DFT results

DFT-r2SCAN run on TmAu2 [I4/mmm, No. 139], (110) surface, TmAu2-terminated, with TmAu2 beneath finished: work function φ = 4.0 eV
DFT-r2SCAN run on Zr4GaC3 [P6_3/mmc, No. 194], (0001) surface, Ga-terminated, with Zr beneath finished: work function φ = 4.5 eV
DFT-r2SCAN run on MoSn2 [P6_222, No. 180], (10-10) surface, Mo2Sn4-terminated, with Sn beneath finished: work function φ = 4.2 eV
DFT-r2SCAN run on Ta4MoFe [P4/mmm, No. 123], (100) surface, terminated by a half-occupied layer of Ta2Mo, with Ta2Fe beneath finished: work function φ = 3.5 eV
DFT-r2SCAN run on HgCd2O3 [Imm2], (011) surface, ending in O over Cd finished: work function φ = 5.9 eV
DFT-r2SCAN run on ScCoP [Pnma, No. 62], (101) surface, ScP-terminated, with Sc beneath finished: work function φ = 3.0 eV
DFT-r2SCAN run on LaMnCoSi2 [I-4m2], (101) surface, ending in Mn over Si finished: work function φ = 4.2 eV
DFT-r2SCAN run on Nb6MnRh [Pm-3, No. 200], (110) surface, terminated by 2 Nb, with 2 Nb and MnRh beneath finished: work function φ = 4.0 eV
DFT-r2SCAN run on TbB6 (terbium hexaboride) [Pm-3m, No. 221], (110) surface, terminated by a half-occupied layer of TbB2, with 2 B beneath finished: work function φ = 3.9 eV [experiment: TbB6 (Pm-3m): work function 3.26 eV (thermionic)]
DFT-r2SCAN run on Cu2GaSe2S [Cc], (001) surface, ending in Se2S over CuGa finished: work function φ = 6.2 eV
DFT-r2SCAN run on CaAl2Ge2 [P-3m1], (0001) surface, ending in Al over Ge finished: work function φ = 4.2 eV
DFT-r2SCAN run on Ti3Sn [Cmcm], (001) surface, ending in Ti3Sn over Ti3Sn finished: work function φ = 4.2 eV